GFN1-xTB (tight binding) run on In6NP4As [P3m1, no. 156] finished: volume = 25.3 Å³ per atom
HSEsol run on SrScPt2Ga2 [P-3m1, no. 164] finished: volume = 20.2 Å³ per atom
HISS run on Nb2Ga [I4/mmm, no. 139] finished: computed band gap = 0.00 eV
HSE run on A15 triniobium aluminide, uniaxially strained by -1.5% along [001], zero transverse strain finished: density of states within about 0.2 eV of the Fermi level = 1.061 states/eV per atom, energy relative to the unstrained cell = -0.263 meV/atom, uniaxial stress, positive in tension = -2.092 GPa
r²SCAN run on Cs2NaFeBr6 [Fm-3m, no. 225] (remark: not the ground state) finished: magnetic moment = 0.50 μB per atom
MACE-MPA-0 (machine-learned potential) run on FeAg2 [Pnma] finished: volume = 16.3 Å³ per atom
SevenNet-l3i5 (machine-learned potential) run on HgAg4 [Immm, no. 71] finished: lowest optical phonon at the zone centre (negative if imaginary) = 34.65 cm⁻¹
rev-vdW-DF2 run on SnMo3S2Te6 [P3m1, no. 156] finished: density of states within about 0.4 eV of the Fermi level = 0.283 states/eV per atom